Computed values

| Formula | Space group | Case | Functional | Electron affinity [eV] |
|---|---|---|---|---|
| AuGaSe2 | #84 | (101) face, 13.2 Å thick | PBEsol | 4.0 |
| MgTe4Y2 | #12 | (010) face, 10.6 Å thick | HSE06 | 3.7 |
| Ba3I2Si | #70 | (010) face, 10.4 Å thick | r2SCAN | 2.0 |
| CaS4Sr3 | #123 | (110) face, 11.8 Å thick | r2SCAN | 1.8 |